rhombohedral ordered Sc₀.₇₅Al₀.₂₅N (No. 166) | MACE-MPA-0 (machine-learned potential) | average volume per atom 11 Å³ per atom
Ti2SiGe (Pmmm) | PET-OMAD-S (machine-learned potential) | lowest optical-branch frequency at the BZ center (negative for an imaginary mode) 118.5 1/cm
orthorhombic Mn₂AlP₂ (No. 65) | MACE-MPA-0 (machine-learned potential) (remark: doubtful: it relaxed to a cell whose proportions differ from the given one's by over 8%) | lowest optical-branch frequency at the BZ center (negative for an imaginary mode) -129.4 1/cm
KZnP (P63/mmc), +2% biaxial strain in the (0001) plane | GW (G0W0 from PBEsol) | calculated minimum direct energy gap 1.356 eV
monoclinic Cu₂GaAlO₄ (No. 10) | PBEsol | shear modulus (VRH average) 70.72 GPa | Hill-averaged Young's modulus 186.9 GPa | polycrystalline Poisson's ratio ν (Hill average) 0.321 | isotropic aggregate V_P 6.852 km/s | polycrystalline shear wave velocity 3.515 km/s
monoclinic La₂YLuO₆ (No. 14), +3% (001) biaxial strain | MACE-MPA-0 (machine-learned potential) | strain energy per atom 18.75 meV/atom | average in-plane normal stress (+ tensile, − compressive) 6.345 GPa
trigonal Co₂Pd (No. 164) | LDA | average DOS within approximately ±0.2 eV of the Fermi level 0.919 states/eV per atom | average Fermi velocity 3.592 10⁵ m/s | spin polarization near E_F -60.76 % | maximum local spin moment 1.779 μB
RuCoNiAl6 (P3m1) | SevenNet-0 (machine-learned potential) | E_form -0.4 eV atom⁻¹
orthorhombic ditantalum pentoxide (Ta₂O₅) (No. 59) | SevenNet-0 (machine-learned potential) | E_form -2.9 eV atom⁻¹; vs experiment: Ta2O5 (phase not stated): formation enthalpy -2027 kJ/mol
CoAg3 (Pmm2), +3% uniaxial strain along [100], other dimensions held | PW91 | average DOS within approximately ±0.2 eV of the Fermi level 0.981 states/eV per atom | spin polarization near E_F -74.49 % | maximum local spin moment 1.819 μB
monoclinic Sc₅In₂N₇ (No. 12), +1.6% (010) biaxial strain | PBE | calculated VBM–CBM gap 0.8 eV
hexagonal Cu₂CdSn (No. 187) | PBEsol | average DOS within approximately ±0.2 eV of the Fermi level 0.470 states/eV per atom | average Fermi velocity 9.383 10⁵ m/s